{"compound": "AlScPAs", "space_group": "R3m, #160", "system": "+1% biaxial (11-20) strain at constant perpendicular cell length", "method": "HSE06 hybrid DFT", "calculated minimum direct band gap [eV]": 2.208}
{"compound": "CuPN2", "space_group": "I-42d", "system": "+1.6% uniaxial strain along [001]", "method": "HSE06 hybrid DFT", "calculated minimum direct band gap [eV]": 3.803}
{"compound": "Al6P3SbAs2", "space_group": "Cm, #8", "method": "HSE06 hybrid DFT", "calculated minimum direct band gap [eV]": 1.821, "directionally averaged hole effective mass (harmonic mean) [m_e]": 0.345}
{"compound": "Al2HgSe2Te2", "space_group": "C2, #5", "method": "GW (G0W0 from HSE06)", "calculated minimum direct band gap [eV]": 2.377}
{"compound": "ZrCdAg2S4", "space_group": "I-42m, #121", "system": "-1.5% biaxial (100) strain at constant perpendicular cell length", "method": "HSE06 hybrid DFT", "calculated minimum direct band gap [eV]": 2.544, "energy difference ΔE with respect to the unstrained lattice [meV/atom]": 4.042, "average in-plane stress (σxx + σyy)/2 (tensile > 0) [GPa]": -1.788}
{"compound": "CdPb4STe4", "space_group": "R-3m, #166", "system": "under biaxial strain of -0.8% in the (0001) plane", "method": "MS-PBEl", "calculated minimum direct band gap [eV]": 0.772}
{"compound": "LuBrI2", "space_group": "P2_1/m, #11", "system": "at the lattice parameters of LaBrI2", "method": "DD-RSH-CAM+SOC", "calculated minimum direct band gap [eV]": 3.384}
{"compound": "Na2RbCsSe2", "space_group": "P4mm, #99", "method": "DFT-LDA", "calculated minimum direct band gap [eV]": 1.809}